Simulation summary

Task: estimate the PET-OMat-S+D3(BJ) (machine-learned potential) result for baddeleyite-type TiO2 (P2_1/c).
Answer: energy per atom referenced to the P42/nmc structure -78.34 meV per atom